| crystal | symmetry | system | method | remark | result |
|---|---|---|---|---|---|
| VBr4 | P2/m, monoclinic | kelvin: 600 | PBEsol+DMFT on the frontier bands at 600 K, paramagnetic | - | E_g (paramagnetic, frontier-band DMFT) 1.2 eV; long-lived local moment from DMFT on the frontier bands 1 μB; z component of the instantaneous local moment in frontier-band DMFT 1 μB |
| ZrCoAs2O6 | I-42d, tetragonal | - | r²SCAN+U | - | volume 16 Å³/atom |
| YNaF4 | I41/amd, tetragonal | - | hybrid DFT (HSE06) | - | calculated smallest direct gap 9.32 eV |
| Nb3C14Te6 | P3, trigonal | - | r²SCAN+rVV10 | the magnetic order is undecided | net magnetization 0.1 μB/atom |
| C2N4S2 | C2/m, monoclinic | - | DFT (r2SCAN) | - | volume 16 Å³/atom |
| Ba3Ge4C2 | Ibam, orthorhombic | - | hybrid DFT (HSE06) | - | calculated energy gap 0.7 eV |
| CuFe3Sb12 | R-3, rhombohedral | - | DFT (r2SCAN) | - | volume 24 Å³/atom |
| Mn2MgSeF4 | P-4m2, tetragonal | - | r²SCAN+U | - | E_form -2.7 eV per atom |
| RhLi2O3 | C2/m, monoclinic | bands: r2scan, kelvin: 600 | r²SCAN+DMFT on the frontier bands at 600 K, paramagnetic | - | persistent local magnetic moment along one axis in the paramagnetic state (frontier-band DMFT) 1 μB |
| Sc3LaBa2O8 | P4/mmm, tetragonal | - | DFT (PBE) | - | crystal density 5.32 g/cm³; decomposition energy (negative if stable) -13 meV per atom; cohesive energy (E_coh) 6.54 eV per atom |
| YbGa2 | P63/mmc | - | DFT (r2SCAN) | - | E_form -0.7 eV per atom |
| CdCs3I5 | I4/mcm, tetragonal | - | r²SCAN+rVV10 | - | calculated energy gap 3.3 eV |
| PbNi4Lu | F-43m, cubic | - | DFT (r2SCAN) | - | crystal density 11.95 g/cm³; decomposition energy (negative if stable) 51 meV per atom; cohesive energy (E_coh) 4.53 eV per atom; electronic DOS g(E_F) 0.72 per eV per atom |
| CoI6 | P42/n | - | r²SCAN+U | - | E_form -0.1 eV per atom |
| LiLuSiSe4 | Pmn21 | - | hybrid DFT (HSE06) | - | calculated energy gap 1.8 eV |
| H6Si2O | P21, monoclinic | - | r²SCAN+D3 | - | crystal density 1.26 g/cm³ |